DFT results

1. orthorhombic Al₂W₃O₁₂: r2SCAN elastic shear modulus 42.1 GPa, Young modulus 100 GPa, lateral contraction ratio ν 0.19, volumetric mass density 5.06 g/cm³, hydrostatic bulk modulus 51.6 GPa, universal anisotropy index A^U 0.38 [experimental value: density 5080 kg/m³]
2. RbCuZrTe2S [Cmcm]: r2SCAN+rVV10 optical absorption per unit volume of a small spherical particle in water between 400 and 700 nm 14 μm²/μm³, optical absorption per unit volume of a small spherical particle in water between 700 and 1350 nm 3.4 μm²/μm³
3. Ba₃Mg [Cmcm]: r2SCAN mean atomic volume 52.7 Å³ per atom
4. Na₂Ni₂B₁₂O₂₁ [C2/c]: r2SCAN+U avg. spin mag. moment per Ni (own + induced) 2 μ_B
5. MgRh2Ga5 [Immm]: r2SCAN bulk modulus K 93 GPa
6. RbLiBeTe₂ [I4̄m2]: r2SCAN+rVV10 energy above the convex hull 26 meV per atom, E_coh 3.18 eV per atom, volumetric mass density 4.39 g/cm³, ΔHf (incl. SOC) -0.902 eV per atom
7. NaAc(CO₃)₂ [Pmc2₁]: r2SCAN electron density-of-states effective mass 0.89 mₑ, Nc at 300 K 2.1e+19 cm⁻³, spacing of the two lowest CBs 0.20 eV, hole eff. mass 5.1 mₑ, density of states effective mass of holes 7.0 mₑ, effective valence band density of states (300 K) 4.7e+20 cm⁻³
8. K₂Na₂IO₆ [C2/m]: r2SCAN total magnetic moment per atom 0.09 μB/atom
9. Li₂EuGeO₄ [I4̄2m]: r2SCAN shifted to the HSE06 gap real part of the refractive index at 589 nm with the electric field perpendicular to c 1.95, index of refraction along c at a wavelength of 589 nm 2.01
10. ZnMnSnO₄ [Imma]: HSE06 calculated electronic band gap 1.11 eV
11. Ta₄Nb₂W₃ [P3̄m1]: r2SCAN ε1 at 633 nm 0.56, imaginary part of the dielectric function at 633 nm 20
12. ScCoIn [Cmcm]: r2SCAN orbital-resolved DOS at EF for Sc 3d (eV⁻¹ per Sc atom) 0.41, orbital-resolved DOS at EF for Co 3d (eV⁻¹ per Co atom) 0.25, orbital-resolved DOS at EF for In 5s (eV⁻¹ per In atom) 0.014, orbital-resolved DOS at EF for In 5p (eV⁻¹ per In atom) 0.23
13. Zn₂MnPN₄ [I4̄2m]: r2SCAN shifted to the HSE06 gap calculated blueshift of the absorption onset from the bandgap 0.24 eV, lowest photon energy with direct absorption coefficient α_dir ≥ 10 μm⁻¹ 1.41 eV, α_direct at λ = 589 nm 16 per μm, maximum theoretical PV efficiency for a 0.5-micrometer-thick absorber (direct absorption only) 25.0 %
14. LiRhSn₄ [I4/mcm]: r2SCAN optical absorption per unit volume of a small spherical particle in water between 400 and 700 nm 11 μm²/μm³, optical absorption per unit volume of a small spherical particle in water between 700 and 1350 nm 2.6 μm²/μm³
15. TaMnFe₄ [F4̄3m]: r2SCAN orbital-resolved DOS at EF for Ta 5d (eV⁻¹ per Ta atom) 0.42, orbital-resolved DOS at EF for Mn 3d (eV⁻¹ per Mn atom) 0.18, orbital-resolved DOS at EF for Fe 3d (eV⁻¹ per Fe atom) 0.40
16. CaPdAgGe₂ [I4̄m2]: r2SCAN ε″ (interband, 3 eV) 10, ε″ (interband, 5 eV) 6.5